DFT results

Sr2PtP (space group Amm2) by LDA → volume 24.9 Å³/atom
tetragonal Hf<sub>2</sub>SrBa<sub>2</sub>O<sub>7</sub> (space group I4/mmm) by PET-MAD-S 1.6 (machine-learned potential) → bulk modulus 131 GPa
cubic RuNbAs (space group F-43m) by PET-MAD-S 1.6 (machine-learned potential) (remark: without LO-TO splitting) → highest zone-center phonon frequency 239 cm-1
CuAu-ordered copper aluminum selenide, -1.6% [110] uniaxial strain by r2SCAN+D3(BJ) → energy relative to the unstrained cell 0.654 meV/atom, uniaxial stress, positive in tension -0.623 GPa
tetragonal ordered Ti<sub>4</sub>FeZn<sub>0.5</sub>Cd<sub>0.5</sub> (space group I4/mmm), -0.75% [001] uniaxial strain by TASK → theoretical band gap 0.00 eV
tetragonal Ti<sub>2</sub>ZrScP<sub>2</sub> (space group I4mm) by TM → formation energy -1.23 eV/atom
trigonal zinc monoselenide (ZnSe) (space group P3m1), +3% biaxial strain parallel to (0001), zero out-of-plane strain by r²SCAN → lowest optical phonon at the zone centre (negative if imaginary) 26.60 cm⁻¹, mean electronic relative permittivity 6.440, long-wavelength refractive index (mean over directions) 2.538; vs measured: unstrained ZnSe (F-43m): electronic permittivity = 5.7; unstrained ZnSe (zincblende, F-43m): refractive index = 2.66 (wavelength within 546-633 nm)
hexagonal molybdenum dinitride (MoN<sub>2</sub>) (space group P-6m2), biaxially strained by +1.5% in the (0001) plane by PBEsol+DMFT → theoretical band gap 0.97 eV